Calculated properties

We ran PBEsol ΔSCF on r2SCAN+rVV10 geometries on a C atom (in C3H9Si; bonded to 3 H and Si; one of 3 alike) of reacted SiMe3Cl (split into C3H9Si (on Ir) and Cl (on Ir)) on Ir(111) (clean surface) (adsorption density 0.98 nm⁻²) (remark: its lab check passed, but had no case like this; other products may be lower) and found that its C 1s binding energy (referenced to the Fermi level, calibrated to one measured line) is 282.91 eV.
When a C atom (bonded to N and 3 C) of gaseous (tert-butylimido)tris(ethylmethylamido)tantalum (Ta(NtBu)(NEtMe)3) (free molecule) is calculated with HSE06 ΔSCF on r2SCAN+rVV10 geometries (remark: its lab check passed, but lacked some of these elements), the C 1s CEBE (vs. vacuum, calibrated to one measured line) is 290.85 eV and the XPS chemical shift of C 1s vs. C bonded to 4 H in CH4(g) is 0.01 eV.
When a C atom (bonded to H, N and C, and to Ru of the surface; one of 2 alike) of intact adsorbed pyridine on bare Ru(0001) (coverage 0.99 per nm²) is calculated with r2SCAN ΔSCF on r2SCAN+rVV10 geometries (remark: its lab check passed, but had no case like this), the C 1s binding energy (referenced to the Fermi level, calibrated to one measured line) is 285.10 eV.
We ran PBEsol ΔSCF on r2SCAN+rVV10 geometries on a C atom (bonded to H and 2 C) of intact adsorbed hexafluoroacetylacetone (enol) on Mo(110), with half a layer of O in threefold hollows (2×1) (coverage 0.89 per nm²) (remark: its lab check passed, but had no case like this; at best metastable, as a reacted form is lower) and found that its C 1s binding energy (referenced to the Fermi level, calibrated to one measured line) is 284.30 eV.
When a C atom (in C12H33HfN4; bonded to 3 H and C; C-C 1.53 Å; one of 3 alike) of reacted Hf(NEtMe)4 (turned into C12H33HfN4 (with H from the slab, on O)) on OH-terminated amorphous SiO2 (4.1 OH nm⁻²) (adsorption density 0.69 nm⁻²) is calculated with PBEsol ΔSCF on r2SCAN+rVV10 geometries (remark: its lab check passed, but had no case like this; one small patch, and a learned potential made the glass; the surface is metastable, as it has a lower form; other products may be lower), the C 1s binding energy (referenced to the vacuum level of the adsorbate-free surface, calibrated to one measured line) is 289.55 eV.
We ran r2SCAN ΔSCF on r2SCAN+rVV10 geometries on a C atom (bonded to H, 2 C and Ru; one of 5 alike) of intact adsorbed (2,4-dimethylpentadienyl)(ethylcyclopentadienyl)ruthenium on hydroxylated monoclinic HfO2 (-111) facet with 2.3 terminal OH and 2.3 μ-OH groups per nm² (adsorption density 0.76 nm⁻²) (remark: its lab check passed, but had no case like this) and found that its C 1s binding energy (referenced to the vacuum level of the adsorbate-free surface, calibrated to one measured line) is 289.87 eV.
When a C atom (bonded to H, 2 C and Mg; one of 4 alike) of intact adsorbed MgCp2 on clean Si(100)-p(2×2) with buckled dimers (adsorption density 0.85 nm⁻²) is calculated with r2SCAN ΔSCF on r2SCAN+rVV10 geometries (remark: its lab check passed, but had no case like this; partly dissociated, with a bond stretched by over 18%; less sure, as electrons probably drifted into a level that the hole pulls down), the C 1s binding energy (referenced to the vacuum level of the adsorbate-free surface, calibrated to one measured line) is 289.80 eV.
We ran HSE06 ΔSCF on r2SCAN+rVV10 geometries on a C atom (bonded to 3 H and N; one of 4 alike) of intact adsorbed SiMe2(NMe2)2 on bare α-Al2O3(0001) (coverage 0.73 per nm²) (remark: its lab check passed, but had no case like this; at best metastable, as a reacted form is lower) and found that its C 1s binding energy (referenced to the vacuum level of the adsorbate-free surface, calibrated to one measured line) is 291.44 eV.
We ran r2SCAN ΔSCF on r2SCAN+rVV10 geometries on a C atom (bonded to 3 H and Si; one of 3 alike) of intact adsorbed SiMe3(OMe) on Cu(111) (clean surface) (adsorption density 1.14 nm⁻²) (remark: its lab check passed, but had no case like this; the hole is probably overscreened in this small cell) and found that its C 1s binding energy (referenced to the Fermi level, calibrated to one measured line) is 284.04 eV.
When a C atom (bonded to 3 H and In; one of 2 alike) of intact adsorbed InMe3 on clean C54-TiSi2(001) (adsorption density 0.64 nm⁻²) is calculated with r2SCAN ΔSCF on r2SCAN+rVV10 geometries (remark: its lab check passed, but had no case like this; the thin slab distorts; the surface is metastable, as it has a lower form; at best metastable, as a reacted form is lower), the C 1s binding energy (referenced to the Fermi level, calibrated to one measured line) is 283.45 eV.
When a C atom (in C2F3O2, which has no bond to the surface; bonded to 2 O and C) of reacted CF3COOH (split into C2F3O2 (with no bond to the surface) and H (on N)) on β-Si3N4(0001) termination carrying 6.0 NH2 + 6.0 NH per nm² (adsorption density 0.67 nm⁻²) is calculated with PBEsol ΔSCF on r2SCAN+rVV10 geometries (remark: its lab check passed, but had no case like this; other products may be lower; less sure, as electrons probably drifted into a level that the hole pulls down), the C 1s binding energy (referenced to the vacuum level of the adsorbate-free surface, calibrated to one measured line) is 292.24 eV.
When a C atom (bonded to 3 H and N; one of 4 alike) of intact adsorbed SiMe2(NMe2)2 on OH-terminated amorphous InGaZnO4 (6.9 OH nm⁻²) (adsorption density 0.86 nm⁻²) is calculated with r2SCAN ΔSCF on r2SCAN+rVV10 geometries (remark: its lab check passed, but had no case like this; one small patch, and a learned potential made the glass; the surface is metastable, as it has a lower form; a bond of the surface opens), the C 1s binding energy (referenced to the vacuum level of the adsorbate-free surface, calibrated to one measured line) is 290.57 eV.
When a C atom (in C4F2; bonded to F and C, and to N of the surface) of reacted hexafluorobutadiene (split into C4F2 (on N and Ta) and 4 × F (on Ta)) on bare, distorted (100) surface of cubic TaN (adsorption density 0.65 nm⁻²) is calculated with RPBE ΔSCF on r2SCAN+rVV10 geometries (remark: its lab check passed, but had no case like this; the thin slab distorts; the surface is metastable, as it has a lower form; the slab is probably too thin, so it may be 0.4 eV off; other products may be lower), the C 1s binding energy (referenced to the Fermi level, calibrated to one measured line) is 286.56 eV.
We ran PBEsol ΔSCF on r2SCAN+rVV10 geometries on a C atom (bonded to 3 H and C; one of 2 alike) of gaseous chlorodiethylaluminium (AlEt2Cl) (isolated molecule) (remark: its lab check passed, but lacked some of these elements) and found that its C 1s CEBE (vs. vacuum, calibrated to one measured line) is 290.56 eV and its XPS chemical shift of C 1s vs. C bonded to 4 H in CH4(g) is -0.28 eV.
When a C atom (bonded to 3 H and C; C-C 1.50 Å) of intact adsorbed acetylacetone (enol) on Rh(111) (clean surface) (adsorption density 1.01 nm⁻²) is calculated with r2SCAN ΔSCF on r2SCAN+rVV10 geometries (remark: its lab check passed, but had no case like this), the C 1s binding energy (referenced to the Fermi level, calibrated to one measured line) is 284.51 eV.